[DFT-PBEsol] BaSrMgMoO6 [F-43m, No. 216]: bulk modulus B = 137 GPa
[DFT-PBEsol] LaNiAl [P4/nmm]: ρ_0λ along c = 14.33 10⁻¹⁶ Ω m²
[r2SCAN+D4] SrZnCdF6 [P312, No. 149], under biaxial strain of +1% in the (0001) plane: mean electronic dielectric constant ε_∞ = 2.207, long-wavelength index of refraction (isotropic average) = 1.486, birefringence (n_e − n_o) = -0.043
[DFT-PBEsol] ordered Si1.5Ge0.5N2O [P1, No. 1]: ε(0) = 7.2
[r2SCAN+D3(BJ)] Hf2TiS2Se4 [P3m1, No. 156], under biaxial strain of -3% in the (0001) plane: frequency of the lowest Γ-point optical mode (negative values denote imaginary frequencies) = 19.98 cm⁻¹
[PET-OMat-S (machine-learned potential)] Lu2NS [P63/mmc, No. 194]: E_f = -1.88 eV/atom
[vdW-DF-cx] Co3PtN [Pm-3m, No. 221], under biaxial strain of +2% in the (001) plane: net magnetic moment μ = 1.01 μ_B/atom
[DFT-r2SCAN] BaTiNb2O8 [P-3m1, No. 164], +3% [11-20] uniaxial strain (remark: without LO-TO splitting): top zone-centre optical mode = 949 cm⁻¹
[DFT-r2SCAN] Pb4CdS3Se2 [R3m, No. 160]: m_h* (harmonic average over directions) = 0.246 m_e
[DFT-PBEsol] SrZnOS [P63mc] (remark: without LO-TO splitting): top zone-centre optical mode = 603 cm⁻¹
[DFT-HSE06] Cu2SnTe3 [Imm2, No. 44], at a pressure of 6 GPa: atomic volume = 26.3 A^3/atom
[DFT-r2SCAN] RbKLiTiOF5 [Imm2]: m_h* (harmonic average over directions) = 3.088 m_e
[DFT-r2SCAN] LiBa2AgP2 [P-6m2, No. 187]: unit-cell edge length a = 4.500 Å, cell parameter along the c axis = 8.843 Å, ρ_calc = 4.835 g/cc, ⟨d_NN⟩ = 2.866 Å
[PET-OMat-S (machine-learned potential)] Ca2PdNiZn [Imm2, No. 44] (remark: without LO-TO splitting): top zone-centre optical mode = 206 cm⁻¹
[DFT-HSE06] LaCuO [P4/nmm]: frequency of the lowest Γ-point optical mode (negative values denote imaginary frequencies) = -30.80 cm⁻¹
[DFT-HSE06] In4PN2Sb [Pm, No. 6]: frequency of the lowest Γ-point optical mode (negative values denote imaginary frequencies) = 48.16 cm⁻¹
[DFT-r2SCAN] Pt6Zn2N [P4/mmm]: calculated energy band gap = 0.00 eV
[MACE-MPA-0 (machine-learned potential)] Ba2AuP [R-3m, No. 166]: frequency of the lowest Γ-point optical mode (negative values denote imaginary frequencies) = 47.36 cm⁻¹
[DFT (LDA)] Al3BP2As2 [Pmm2, No. 25]: frequency of the lowest Γ-point optical mode (negative values denote imaginary frequencies) = 72.73 cm⁻¹
[DFT-PBEsol] MgZn2S2Se [P3m1, No. 156]: unit-cell edge length a = 3.920 Å, cell parameter along the c axis = 9.643 Å, ρ_calc = 3.859 g/cc, ⟨d_NN⟩ = 2.355 Å, distance from selenium to the closest atom in its first coordination shell = 2.427 Å, largest Se–ligand distance in the first coordination shell = 2.575 Å
[DFT-PBEsol] LaBiScAlO6 [R3]: elastic stiffness c13 = 90.28 GPa, elastic stiffness c33 = 250.2 GPa, elastic stiffness c44 = 74.50 GPa, Poisson's ratio (Hill) = 0.280, polycrystalline longitudinal sound velocity = 6.109 km s⁻¹, transverse acoustic velocity v_T in polycrystalline form = 3.377 km s⁻¹
[DFT-r2SCAN] Hf2Zr3In [P4/mmm]: atomic volume = 22.8 A^3/atom
[DD-PBE0] HfSiO4 [P4/nbm, No. 125]: calculated smallest direct gap = 6.496 eV
[evGW0@r2SCAN] ordered Mg0.75Hg0.25Te [Pm, No. 6], constrained to the Cd3HgTe4 lattice: calculated smallest direct gap = 2.118 eV